DFT results

[HSE06] o-hafnium oxide in Pca21, Cu interstitial migration, path: the lowest for long-range travel along one line, charge +2 (remark: the supercell may bias an open shell's anisotropy; not checked against measurements): lowest principal value of the saddle's elastic dipole less the ground state's orientation average (positive if it expands the crystal) = -7.7 eV, middle principal value of the saddle's elastic dipole less the ground state's orientation average (positive if it expands the crystal) = 0.3 eV, highest principal value of the saddle's elastic dipole less the ground state's orientation average (positive if it expands the crystal) = 16.3 eV